DFT results

formula & space group & method & result \\
\hline
KNa$_{2}$VBr$_{6}$ & R3, no. 146 & r²SCAN+U+rVV10 & electrons per atom (filled shells, K 3p) 6.0; band centre from the valence band top (filled shells, K 3p) -12.13 eV; electrons per atom (filled shells, V 3d) 3.4; band centre from the valence band top (filled shells, V 3d) -1.57 eV; electrons per atom (filled shells, Br 4p) 5.6; band centre from the valence band top (filled shells, Br 4p) -1.56 eV \\
Ca$_{3}$Ce$_{2}$ZrN$_{6}$ & C2/m, no. 12 & r²SCAN & electrons per atom (filled shells, Ce 5d) 1.8; band centre from the valence band top (filled shells, Ce 5d) -2.01 eV; electrons per atom (filled shells, Ce 4f) 0.9; band centre from the valence band top (filled shells, Ce 4f) -0.76 eV; electrons per atom (filled shells, Zr 4d) 2.2; band centre from the valence band top (filled shells, Zr 4d) -2.01 eV \\